Simulation summary

rhombohedral barium metatitanate, point defect Al_{Ti} | DD-RSH-CAM | distance from the Al atom to its nearest neighbour, O (charge +1) 1.79 Å | displacement of the Al atom from the lattice site (charge +1) 0.31 Å | distance from the Al atom to its nearest neighbour, O (charge -1) 1.92 Å | displacement of the Al atom from the lattice site (charge -1) 0.03 Å
rutile titanium(IV) oxide, point defect Al_{Ti} | DFT (r2SCAN) (remark: this charge state isn't settled) | distance from the Al atom to its nearest neighbour, O (charge +1) 1.80 Å | displacement of the Al atom from the lattice site (charge +1) 0.23 Å
dysprosium sesquioxide (Dy2O3) in Ia-3, point defect Al_{i} | DD-RSH-CAM | distance from the Al atom to its nearest neighbour, O (charge +3) 1.73 Å | distance from the Al atom to its nearest neighbour, O (charge +2) 1.71 Å | distance from the Al atom to its nearest neighbour, O (charge +1) 1.81 Å | distance from the Al atom to its nearest neighbour, O (charge 0) 1.83 Å | distance from the Al atom to its nearest neighbour, O (charge -1) 1.78 Å
IGZO (ZnInGaO4) in R3m, point defect Al_{Ga} | hybrid DFT (HSE06) | distance from the Al atom to its nearest neighbour, O (charge 0) 1.85 Å | displacement of the Al atom from the lattice site (charge 0) 0.00 Å
ordered Hf0.5Zr0.5O2 in P-1, point defect Al_{Zr}, an ordered alloy | DD-RSH-CAM | distance from the Al atom to its nearest neighbour, O (charge +1) 1.80 Å | displacement of the Al atom from the lattice site (charge +1) 0.48 Å | distance from the Al atom to its nearest neighbour, O (charge -1) 1.86 Å | displacement of the Al atom from the lattice site (charge -1) 0.24 Å
distorted-rutile niobium(IV) oxide in I4_1/a, point defect Al_{i} | hybrid DFT (HSE06) (remark: this charge state isn't settled) | distance from the Al atom to its nearest neighbour, O (charge +3) 1.78 Å | distance from the Al atom to its nearest neighbour, O (charge +2) 1.78 Å